crystal  system  method  remark  result
amorphous ternary oxide containing indium and zinc in a mole ratio of 1 to 2  O atom (bonded to 1 In and 3 Zn at 1.94 to 2.24 Å), no defects, quench #5  HSE06 on r2SCAN geometries  such values missed their lab check; a learned potential made the glass  quadrupole coupling C_Q of ¹⁷O -1.53 MHz
non-crystalline In–Ga–Zn oxide with [In]:[Ga]:[Zn] = 1:2:1  O atom (bonded to 1 In and 2 Ga; 2.54 Å from the defect) at interstitial H (charge -1; as H on metal; nearest metals Ga at 1.6 Å, Ga at 2.7 Å, Ga at 2.9 Å, Zn at 3.2 Å and Zn at 3.4 Å)  r²SCAN  not checked against measurements; a learned potential made the glass; usually not the lowest form at this charge; without the cell's charged background, about 0.2 eV higher per unit of positive charge; with the core hole its sign may differ  initial-state O 1s binding-energy shift (relative to its element's mean in the defect-free film) 0.37 eV; initial-state O 1s binding-energy shift (relative to the same atom without the defect) -0.08 eV